Calculations on a substitutional Ir impurity at the Nb site (Ir_Nb) in NbN [P-6m2] with optB86b-vdW on r2SCAN geometries (remark: not checked against measurements) yield a defect formation energy of dissolved Ir, chemical potentials fixed by bulk Ir and bulk Nb of 4.59 eV.